aniline adsorbed on Si(110), with one H on each top Si atom, adsorbed as the whole molecule, 0.80 per square nanometre
functional: rev-vdW-DF2//r2SCAN+rVV10
remark: not checked against measurements
E_slab+ads − E_slab − E_ads,free: -0.47 eV